DFT results

Q: What does vdW-DF give for BaMgAsBr in P4/nmm (+2% biaxial strain in the (110) plane)?
A: The strain energy E$_s$ is 4.657 meV/atom and the half-trace of the in-plane stress tensor (compression negative) is 1.151 GPa.

Task: estimate the vdW-DF3-opt1 result for cubic ZnS (+1% strain applied along the [001] axis).
Answer: strain energy E$_s$ 0.227 meV/atom and axial stress under uniaxial loading (tensile positive) 0.574 GPa

Q: What does MACE-MPA-0+D3(BJ) (machine-learned potential) give for Mo3S3Se2Te in Cm (+1.5% biaxial strain in the (001) plane)?
A: The strain energy E$_s$ is 6.209 meV/atom and the half-trace of the in-plane stress tensor (compression negative) is 3.212 GPa.

Q: What does r²SCAN give for RbScGeCl6 in P312, #149 (under biaxial strain of -1.5% in the (10-10) plane)?
A: The strain energy E$_s$ is 0.691 meV/atom and the half-trace of the in-plane stress tensor (compression negative) is -0.236 GPa.

Task: estimate the r2SCAN+rVV10 result for CaZrPbO$_5$ in P-1 (+1.2% strain applied along the [100] axis).
Answer: strain energy E$_s$ 0.893 meV/atom and axial stress under uniaxial loading (tensile positive) 1.708 GPa

Task: estimate the vdW-DF2 result for B$_2$NP in P-4m2 ((110)-plane biaxial strain: +2.4%, cell clamped out of plane).
Answer: strain energy E$_s$ 16.46 meV/atom and half-trace of the in-plane stress tensor (compression negative) 11.79 GPa

Q: What does GGA-PBEsol give for SiGe$_3$ in R3m ((0001)-plane biaxial strain: +3%, cell clamped out of plane)?
A: The strain energy E$_s$ is 21.87 meV/atom and the half-trace of the in-plane stress tensor (compression negative) is 4.914 GPa.

Q: What does rigid-ion Morse (force field) give for thortveitite (Sc$_2$Si$_2$O$_7$) (biaxial ε$_∥$ = -3%, (100) plane)?
A: The strain energy E$_s$ is 20.81 meV/atom and the half-trace of the in-plane stress tensor (compression negative) is -9.720 GPa.

Task: estimate the GGA-PBEsol result for Cu2CdSnTe4 in I-42m (+2.25% uniaxial strain along [100], other dimensions held).
Answer: strain energy E$_s$ 2.991 meV/atom and axial stress under uniaxial loading (tensile positive) 1.443 GPa

Task: estimate the SevenNet-l3i5 (machine-learned potential) result for GeSn9 in R3m (-1.5% biaxial strain in the (0001) plane).
Answer: strain energy E$_s$ 1.857 meV/atom and half-trace of the in-plane stress tensor (compression negative) -0.579 GPa

Task: estimate the PET-MAD-S 1.6 (machine-learned potential) result for W$_2$TiSiC$_4$ in P3m1 (biaxial ε$_∥$ = +2%, (0001) plane).
Answer: strain energy E$_s$ 6.680 meV/atom and half-trace of the in-plane stress tensor (compression negative) 4.339 GPa

Q: What does Vashishta (force field) give for 2H-SiC in P6$_3$mc (-3% strain applied along the [0001] axis)?
A: The strain energy E$_s$ is 8.159 meV/atom and the axial stress under uniaxial loading (tensile positive) is -8.202 GPa.

Q: What does GGA-PBEsol give for LiCdInSe$_3$ in Cm (biaxial ε$_∥$ = +2.4%, (001) plane)?
A: The strain energy E$_s$ is 4.698 meV/atom and the half-trace of the in-plane stress tensor (compression negative) is 1.165 GPa.

Q: What does N12 give for hexagonal Ni$_3$In (biaxial ε$_∥$ = +4.5%, (11-20) plane) (remark: doubtful)?
A: The strain energy E$_s$ is 35.02 meV/atom and the half-trace of the in-plane stress tensor (compression negative) is 9.919 GPa.

Q: What does MS1 give for BiSb$_3$O$_8$ in C2 ((001)-plane biaxial strain: +3%, cell clamped out of plane)?
A: The strain energy E$_s$ is 17.93 meV/atom and the half-trace of the in-plane stress tensor (compression negative) is 7.090 GPa.

Q: What does PET-MAD-S 1.6 (machine-learned potential) give for zinc-blende MgSe (biaxial ε$_∥$ = +1.5%, (111) plane)?
A: The strain energy E$_s$ is 3.361 meV/atom and the half-trace of the in-plane stress tensor (compression negative) is 1.325 GPa.

Task: estimate the SevenNet-0 (machine-learned potential) result for Sn$_2$Ge$_4$SiC in Fmm2 (+2.4% strain applied along the [001] axis) (remark: doubtful: it relaxed to a cell whose proportions differ from the given one's by over 8%).
Answer: strain energy E$_s$ 1.583 meV/atom and axial stress under uniaxial loading (tensile positive) 0.929 GPa

Q: What does GGA-PBEsol give for GaBP$_2$ in R3m (biaxial ε$_∥$ = +1%, (10-10) plane)?
A: The strain energy E$_s$ is 2.402 meV/atom and the half-trace of the in-plane stress tensor (compression negative) is 2.617 GPa.

Q: What does r²SCAN give for Ag3TiF7 in R3m (+1% uniaxial strain along [11-20])?
A: The strain energy E$_s$ is 0.180 meV/atom and the axial stress under uniaxial loading (tensile positive) is 0.424 GPa.

Q: What does SCAN give for B8 BaO (+2.4% strain applied along the [1-100] axis)?
A: The strain energy E$_s$ is 2.667 meV/atom and the axial stress under uniaxial loading (tensile positive) is 1.836 GPa.

Q: What does PET-OMAD-S (machine-learned potential) give for Au$_3$Ag$_2$In in P-6m2 (under +0.75% shear between [11-20] and [0001])?
A: The strain energy E$_s$ is 0.056 meV/atom and the shearing stress (τ) is 0.175 GPa.

Task: estimate the r²SCAN result for Pb$_2$SSe in C2/m ((001)-plane biaxial strain: -3%, cell clamped out of plane).
Answer: strain energy E$_s$ 23.54 meV/atom and half-trace of the in-plane stress tensor (compression negative) -4.846 GPa

Q: What does LDA give for 1T-HfSe2 in P-3m1 (+1.5% biaxial strain in the (0001) plane, other dimensions held)?
A: The strain energy E$_s$ is 3.857 meV/atom and the half-trace of the in-plane stress tensor (compression negative) is 2.143 GPa.

Task: estimate the GGA-PBEsol result for Ga2AlP3 in I-4m2 (+3% biaxial strain in the (001) plane).
Answer: strain energy E$_s$ 14.37 meV/atom and half-trace of the in-plane stress tensor (compression negative) 3.689 GPa